Computed values

| Formula | Symmetry | System | Method | Strongest infrared line between 770 and 1250 cm⁻¹ in HSE06 [cm⁻¹] | Strength of the strongest infrared line between 770 and 1250 cm⁻¹ in HSE06 [km/mol per formula unit] | Strength per volume of all the infrared lines between 770 and 1250 cm⁻¹ in HSE06 [km/mol per Å³] | Share of the strongest infrared line between 770 and 1250 cm⁻¹ in the strength of all, in HSE06 [%] | Highest vibration at Γ, without the longitudinal shift, in HSE06 [cm⁻¹] |
|---|---|---|---|---|---|---|---|---|
| SnNb2O6 | C2/c | window: 770 1250 | HSE06 | 884 | 312 | 2.67 | 2 | 919 |